Computed values

crystal, case, method, remark, core-level Si 2p3/2 binding-energy shift (relative to Si bonded to 2 H and 2 N in gaseous SiH2(NEt2)2) [eV]
CH3-terminated amorphous SiO2 (4.1 Si-CH3 nm⁻²), "Si atom (in a molecule with no bond to the surface; bonded to 2 H and 2 N) of intact adsorbed SiH2(NEt2)2, coverage 0.69 per nm²", PBEsol ΔSCF on r²SCAN+rVV10 geometries, "not checked against measurements; one small patch, and a learned potential made the glass", -0.82